Computed values

## OH-terminated m-HfO2(-111) (terminal OH: 2.3 nm⁻², bridging OH: 2.3 nm⁻²), surface Hf atom (bonded to 6 O, and to O of the adsorbate; 1.6 Å below the adsorbate-free surface's top heavy atom; one of 2 alike) beside intact adsorbed SO2, adsorbed at an areal density of 0.76/nm²
PBEsol ΔSCF on r²SCAN+rVV10 geometries results
remark: its lab check passed, but had no case like this; its calibration, in a metal, may not carry over; less sure for a transition metal in a compound
Hf 4f7/2 core-level binding energy (CLBE, from the surface's pre-adsorption vacuum level, aligned to one measured peak): 21.25 eV

## amorphous Al2O3 with 7.2 OH groups/nm², Hf atom (bonded to 4 O, and to 2 O of the surface) of intact adsorbed Hf(OtBu)4, adsorbed at an areal density of 0.45/nm²
r²SCAN ΔSCF on r²SCAN+rVV10 geometries results
remark: its lab check passed, but had no case like this; one small patch, and a learned potential made the glass; the surface is metastable, as it has a lower form; partly dissociated, with a bond stretched by over 18%; its calibration, in a metal, may not carry over; a bond of the surface opens; less sure for a transition metal in a compound
Hf 4f7/2 core-level binding energy (CLBE, from the surface's pre-adsorption vacuum level, aligned to one measured peak): 21.54 eV